According to r2SCAN+rVV10//rev-vdW-DF2, the reaction SiH2Cl2* → SiHCl2* + H* on Si-terminated IrSi(011) (axes b < a < c) precovered with 4.4 PF3 per nm² (surface cell area 1.57 nm²) (remark: not checked against measurements) has a reaction energy (each species adsorbed separately) of -0.62 eV.
According to r2SCAN+rVV10//rev-vdW-DF2, the decomposition of surface-bound O3 to surface-bound O2 and O on Ru(0001) with 2.9 coadsorbed PF3 per nm² (surface cell area 1.02 nm²) (remark: not checked against measurements; an adsorbed state may be short-lived; only a state on top of the layer, and a chemisorbed one may have been missed; it may split as it lands) has a reaction energy (each species adsorbed separately) of -6.95 eV.
At the PBE0-D3(BJ) on r2SCAN+rVV10 geometries level, the reaction Hf-O + HCl → Hf-Cl + H-O of one molecule with one Hf-O bond in amorphous HfAl2O5 (at one 2.3 Å bond picked for a low transition state, with the attacked Hf bonded to 7 O, and the leaving O to 2 Al and 1 Hf at angles of 99° and 128° to the bond) (remark: the same calculation in r2SCAN+rVV10 missed its lab check on reaction energies; a learned potential made the glass; other bonds change too; the search is unsure in glasses with a metal; the molecule falls apart with no barrier; the attacked bond doesn't fully break; includes a lasting rearrangement of the glass) shows a reaction energy (from the free gas and the empty glass, negative if favourable) of -0.41 eV.
At the optB88-vdW//rev-vdW-DF2 level, the reaction Si3H8* → SiH3SiH2* + SiH3* on Co/Si-terminated CoSi(100) precovered with 1.9 (EtCp) per nm² (surface cell area 1.56 nm²) (remark: not checked against measurements; it may split as it lands) shows a reaction energy (each species adsorbed separately) of -0.90 eV.
At the optB88-vdW//rev-vdW-DF2 level, the reaction AlH2(Me-amd)* → AlH2* + Me-amd* on Al-terminated Ni2Al3(10-11) (Me-amd: N,N'-dimethylacetamidinate) (remark: this method puts whole depositions too far uphill) shows a reaction energy (each species adsorbed separately) of 0.18 eV.
According to HSE06-D3(BJ)//r2SCAN+rVV10, the reaction Ga(CH3)2* + H* → GaCH3* + CH4(g) (elimination from an adsorbed fragment; the group's CH3 leaves with the other site's H) at two bonded surface atoms (Ge-Ga(CH3)2 and Ge-H) on otherwise hydrogen-terminated Ge(110) surface (1.36 nm² surface cell) (remark: not checked against measurements) has a reaction energy (to the separated products) of 0.65 eV, a reaction energy (to the adsorbed products, before desorption) of 0.46 eV and a desorption energy of the gaseous product of 0.19 eV.
At the RPBE//r2SCAN+rVV10 level, the reaction Br* + H* → HBr(g) (recombinative desorption) at two neighbouring top atoms (C-Br and C-H) on diamond(111) otherwise covered with H (0.88 nm² supercell) (remark: not checked against measurements; a structure isn't fully relaxed) shows a reaction energy (to the separated products) of 2.91 eV.
According to r2SCAN on r2SCAN+rVV10 geometries, the reaction Si-Si + HCl → Si-Cl + H-Si of one molecule with one Si-Si bond in hydrogenated amorphous silicon, with 10% H (modelled as H12Si108) (lowest found in a search over such bonds) (remark: the same calculation in r2SCAN+rVV10 missed its lab check on reaction energies; a learned potential made the glass; some cells of the glass have a lower form) has a reaction energy (from the free gas and the empty glass, negative if favourable) of -1.48 eV.